Formula	System	Theory	Remark	Transition level above valence band of monoclinic HfO2 (0/-1) [eV]	Transition level above valence band of monoclinic HfO2 (-1/-2) [eV]
near-interface V_O, monoclinic HfO2(001) on amorphous SiO2	0.6 Å deep in the a-SiO2 layer measured from interface 1, bonded to 1 Hf and 1 Si	r2SCAN	one site in one model; one charge is only metastable; the same calculation in HSE06 missed its lab check	4.74	5.08